Calculated properties

Q: What does vdW-DF-C09 give for In₂GaP₂As(010) surface (space group Imm2, orthorhombic) (film thickness 12.3 Å)?
A: The ionization potential (IP) is 4.88 eV.

Q: What does PBE give for InAlO3 (space group P63/mmc)?
A: The cell length a is 3.286 Å and the c lattice constant is 12.02 Å.

Task: estimate the LDA result for rutile-type MoO₂(001) surface (film thickness 5.4 Å).
Answer: slab thickness d between the centres of the outermost atoms 3.931 Å

Q: What does PBE give for a neutral W interstitial in WSiC2 (space group P63mc) (32-atom cell)?
A: The density of states N(E) averaged over approximately E_F ± 0.4 eV is 0.387 states/eV per atom.

Measurements on Mo (bcc, Im-3m) find a mean surface energy of 2.2 J/m².
Task: estimate the CHGNet 0.3.0 (machine-learned potential) result for the (110) surface of Mo (space group Im-3m) (20.1 Å film).
Answer: specific surface energy 1.93 J m⁻²

Q: What does PBEsol give for ordered NbAs₀.₅P₀.₅ (space group Imm2, orthorhombic)?
A: The enthalpy of formation is -0.93 eV/atom.

Q: What does PW91+U give for Ge substituting for Sb (site 1 of 2) in SrEuMg4Sb4 (space group P2/m) (25% Ge)?
A: The calculated largest energy gap near the Fermi level is 0.463 eV and the calculated gap between the highest occupied and lowest unoccupied levels is 0.000 eV.

Q: What does LDA give for C16 Zr₂Fe(101) surface (film thickness 8.3 Å)?
A: The electron work function is 3.90 eV.

Task: estimate the SCAN result for SnSb₂Te₄ (space group C2/m, monoclinic) (remark: doubtful: the cells may differ in a second way, such as a distortion that only some of them made, so their differences needn't come from the stated change).
Answer: density of states N(E) averaged over approximately E_F ± 0.4 eV 0.349 states/eV per atom

Q: What does LDA give for MnP(100) surface (space group Pnma, orthorhombic) (film thickness 5.1 Å)?
A: The electron work function is 4.90 eV.

Q: What does PBE give for LuSc₃Os₈ (space group P3m1, trigonal)?
A: The density of states N(E) averaged over approximately E_F ± 0.4 eV is 0.920 states/eV per atom and the LuOs₂–ScOs₂ mixing energy (P63/mmc endmembers as reference) is 1.347 meV atom⁻¹.

Experiment gives TiRh (phase not stated) a formation enthalpy of -143 kJ/mol (calorimetry at 1400 K, high-temperature mixing calorimetry).
Q: What does PBEsol give for TiRh (space group R3̄m, rhombohedral)?
A: The enthalpy of formation is -0.48 eV/atom.